Simulation summary

K2Hg(SeO3)2 in R-3m
functional: DFT-HSE06
computed band gap: 3.7 eV

Ca2GaAlO5 in Ima2
functional: r2SCAN with spin–orbit coupling
valence spin splitting: 0.00 meV
conduction spin splitting: 0.00 meV

Pt3Bi2 in Ibam
functional: DFT-r2SCAN
width of hyperbolic range: 0.00 eV
mean interband ε2 from 800 to 2500 nm: 52

LaNiRh in P-6m2
functional: DFT-r2SCAN
electrons per atom (filled shells, Rh 4d): 8.4
band centre from the Fermi level (filled shells, Rh 4d): -2.27 eV

ZrPd4Zn2Ga in P4/mmm
functional: DFT-r2SCAN
volume: 15 Å³ per atom

Pt2NbAl in P4/mmm
functional: DFT-r2SCAN
interband ε2 (3 eV): 14
interband ε2 (5 eV): 11

SrCaF5 in P4/mmm
functional: DFT-r2SCAN
interband ε2 (0.5 eV): 12
interband ε2 (0.75 eV): 6.0
interband ε2 (1 eV): 4.6
interband ε2 (1.25 eV): 3.2
interband ε2 (1.5 eV): 3.0
interband ε2 (2 eV): 1.2

C18H9N5 in P-1
functional: r2SCAN+rVV10
electron mass (at 15° from [01−1]): 6.6 m_e
electron mass (at 13° from [111]): 18 m_e
electron mass (at 25° from the normal to the bc plane): 41 m_e